DFT results

At the r2SCAN level, interstitial Mn in diamond cubic Si (Fd-3m) shows a distance from the Mn atom to its nearest neighbour, Si (charge +2) of 2.43 Å, a distance from the Mn atom to its nearest neighbour, Si (charge +1) of 2.40 Å and a distance from the Mn atom to its nearest neighbour, Si (charge 0) of 2.37 Å.